Simulation summary

We ran r2SCAN on a dilute Cu impurity in Mo15S19 (molybdenum sulfide) in P63/m, #176 (remark: it replaces S) and found that its solution energy E_sol at solute saturation is 1.23 eV and its change in volume on solute incorporation is -5.5 Å³ per solute atom.